- amorphous In-Zn oxide (In:Zn = 1:1), In atom (bonded to 6 O; 3.67 Å from the defect) at interstitial H (charge -1; as H on metal; nearest metals Zn at 1.7 Å, In at 1.8 Å, Zn at 2.5 Å, In at 2.8 Å and Zn at 3.3 Å): HSE06 on r2SCAN geometries (remark: such values missed their lab check, which had only other elements; a learned potential made the glass; usually not the lowest form at this charge) quadrupole coupling C_Q of ¹¹⁵In -256 MHz
- amorphous In-Ga-Zn oxide (In:Ga:Zn = 2:1:1), In atom (bonded to 5 O; 3.89 Å from the defect) at interstitial H (charge -1; as H on metal; nearest metals Ga at 1.8 Å, In at 2.1 Å, Zn at 2.6 Å, Zn at 2.7 Å and In at 3.0 Å): DFT (r2SCAN) (remark: such values missed their lab check, which had only other elements; a learned potential made the glass; usually not the lowest form at this charge) quadrupole coupling C_Q of ¹¹⁵In 302 MHz, field-gradient asymmetry η 0.49
- amorphous In-Ga-Zn oxide (In:Ga:Zn = 10:1:1), In atom (bonded to 6 O at 2.09 to 2.31 Å), defect-free, quenched sample 4: HSE06 on r2SCAN geometries (remark: such values missed their lab check, which had only other elements; a learned potential made the glass) quadrupole coupling C_Q of ¹¹⁵In -233 MHz
- amorphous indium-gallium oxide (2:1 In:Ga), In atom (bonded to 6 O at 2.09 to 2.49 Å), undefected host, quenched structure no. 1: DFT (r2SCAN) (remark: such values missed their lab check, which had only other elements; a learned potential made the glass) quadrupole coupling C_Q of ¹¹⁵In 224 MHz, field-gradient asymmetry η 0.82
- amorphous indium-gallium oxide (1:1 In:Ga), In atom (neighbours O at 2.05, 2.09, 2.16, 2.22 and 2.23 Å; nearest metal In at 3.29 Å; 1.92 Å from the defect) at an O vacancy (charge +2; the missing O was bonded to 3 In; nearest metals In at 1.9 Å, In at 2.3 Å, In at 2.4 Å, In at 3.1 Å and Ga at 3.2 Å): DFT (r2SCAN) (remark: such values missed their lab check, which had only other elements; a learned potential made the glass) quadrupole coupling C_Q of ¹¹⁵In 99 MHz, field-gradient asymmetry η 0.77
- reduced-density amorphous InGaZnO$_{4}$ (ρ = 4.75 g cm⁻³), In atom (bonded to 5 O; 2.80 Å from the defect) at interstitial H (charge +1; as a hydroxyl; nearest metals Ga at 2.6 Å, In at 2.8 Å, Ga at 2.9 Å, Zn at 3.0 Å and Zn at 3.4 Å): DFT (r2SCAN) (remark: such values missed their lab check, which had only other elements; a learned potential made the glass) quadrupole coupling C_Q of ¹¹⁵In 194 MHz, field-gradient asymmetry η 0.26
- non-crystalline In–Ga–Zn oxide with [In]:[Ga]:[Zn] = 3:1:2, In atom (bonded to 6 O; 3.55 Å from the defect) at an O vacancy holding one H (charge +1; as H on metal; the missing O was bonded to 3 In and 1 Zn; nearest metals Zn at 1.7 Å, In at 2.2 Å, In at 2.5 Å, In at 2.6 Å and In at 3.4 Å): DFT (r2SCAN) (remark: such values missed their lab check, which had only other elements; a learned potential made the glass; includes a lasting rearrangement of the glass) quadrupole coupling C_Q of ¹¹⁵In -84 MHz, field-gradient asymmetry η 0.79
- amorphous In-Ga-Zn oxide (In:Ga:Zn = 2:3:1), In atom (with a share of the trapped electrons; neighbours O at 2.12, 2.17, 2.33, 2.38 and 2.53 Å; nearest metal Zn at 2.70 Å; 2.52 Å from the defect) at interstitial H (charge -1; as a hydroxyl; nearest metals Ga at 2.3 Å, Ga at 2.4 Å, Ga at 2.5 Å, In at 2.5 Å and In at 2.8 Å): DFT (r2SCAN) (remark: such values missed their lab check, which had only other elements; a learned potential made the glass; it may ionize in a larger cell; metals trap two of the electrons, and in HSE06 such forms are almost never as stable as charge +1; the sign means little, as η is near 1) quadrupole coupling C_Q of ¹¹⁵In -155 MHz, field-gradient asymmetry η 0.92
- amorphous indium-zinc oxide (1:3 In:Zn), In atom (bonded to 5 O; to 6 O without the defect; 2.75 Å from the defect) at interstitial H (charge -1; as H on metal; nearest metals Zn at 1.6 Å, Zn at 1.9 Å, In at 2.7 Å, Zn at 2.9 Å and Zn at 2.9 Å): DFT (r2SCAN) (remark: such values missed their lab check, which had only other elements; a learned potential made the glass; usually not the lowest form at this charge; includes a lasting rearrangement of the glass; the sign means little, as η is near 1) quadrupole coupling C_Q of ¹¹⁵In 310 MHz, field-gradient asymmetry η 0.93
- amorphous In-Ga-Zn oxide (In:Ga:Zn = 5:1:3), In atom (bonded to 6 O; 3.97 Å from the defect) at an O vacancy holding one H (charge +1; as H on metal; the missing O was bonded to 1 Ga and 2 Zn; nearest metals Ga at 1.9 Å, Zn at 2.0 Å, Zn at 2.3 Å, In at 3.0 Å and Ga at 3.4 Å): LAK on r2SCAN geometries (remark: such values missed their lab check, which had only other elements; a learned potential made the glass) quadrupole coupling C_Q of ¹¹⁵In -138 MHz
- amorphous In-Ga-Zn oxide (In:Ga:Zn = 3:1:1), In atom (bonded to 5 O at 2.02 to 2.30 Å), defect-free, quenched sample 3: HSE06 on r2SCAN geometries (remark: such values missed their lab check, which had only other elements; a learned potential made the glass; the sign means little, as η is near 1) quadrupole coupling C_Q of ¹¹⁵In -368 MHz
- non-crystalline In–Ga–Zn oxide with [In]:[Ga]:[Zn] = 4:2:3, In atom (bonded to 5 O and 1 H; to 5 O without the defect; 2.14 Å from the defect) at interstitial H (charge -1; as H on metal; nearest metals Zn at 1.6 Å, In at 2.1 Å, In at 2.9 Å, In at 3.0 Å and In at 3.1 Å): LAK on r2SCAN geometries (remark: such values missed their lab check, which had only other elements; a learned potential made the glass; usually not the lowest form at this charge) quadrupole coupling C_Q of ¹¹⁵In -153 MHz